formula; functional; remark; result
single ruthenium adatom on two pseudomorphic layers of Ag on Ru(0001); DFT-PBEsol; "not checked against measurements; the adatom is metastable, as it's lower once it enters or rearranges the surface; the added element's arrangement is assumed"; "hopping diffusion barrier in the easiest direction 0.053 eV; barrier for exchange with a surface atom 0.650 eV"
a single Ta adatom on Cu(111); DFT-PBEsol; the same calculation in r2SCAN+rVV10 missed its lab check on barriers; hopping diffusion barrier in the easiest direction 0.050 eV
Ti_1 on Mo(100); r2SCAN+rVV10; "this method missed its lab check on barriers; the slab's magnetism may be an artefact"; hopping diffusion barrier in the easiest direction 0.730 eV
a single Co adatom on Ta(110) under 1.5% of biaxial compression; r2SCAN+rVV10; "not checked against measurements; functionals disagree on its spin"; hopping diffusion barrier in the easiest direction 0.452 eV
W self-adatom on W(110); RPBE; the same calculation in r2SCAN+rVV10 missed its lab check on barriers; hopping diffusion barrier in the easiest direction 0.920 eV
B_1 on Co(0001); RPBE; the same calculation in r2SCAN+rVV10 missed its lab check on barriers; hopping diffusion barrier in the easiest direction 0.133 eV
Bi_1 on Ir(111); DFT-PBEsol; the same calculation in r2SCAN+rVV10 missed its lab check on barriers; hopping diffusion barrier in the easiest direction 0.242 eV
single rhodium adatom on Rh(111) under a 1.5% biaxial compressive strain; RPBE; not checked against measurements; hopping diffusion barrier in the easiest direction 0.140 eV